Simulation summary

Formula & Space group & Case & Method & Formation energy [eV per atom] \\
\hline
rhombohedral HgBiAs & R3m & - & PBEsol & 0.08 \\
orthorhombic TaTiCo2Pt2Al2 & Pmm2 & 1 + 1 superlattice & r²SCAN & -0.53 \\